Computed values

Task: estimate the PBEsol result for BaIrPtS$_{5}$O [P1, no. 1] (remark: doubtful: the cell and its end members may not have kept one structure).
Answer: mixing energy relative to BaIrPtO$_{6}$ and BaIrPtS$_{6}$ in the P312 structure -34.49 meV per atom